{"compound": "intermetallic Ti2Ir3Sn2", "space_group": "R3m", "method": "r2SCAN", "total spin mag. moment incl. SO coupling [μB per formula unit]": 0.95}
{"compound": "RbPb2PuBr8 (rubidium lead plutonium bromide)", "space_group": "P2/m", "method": "r2SCAN+rVV10", "shortest Pu–Br distance [Å]": 2.86, "shortest Pb–Br distance [Å]": 2.95, "shortest Rb–Br distance [Å]": 3.29}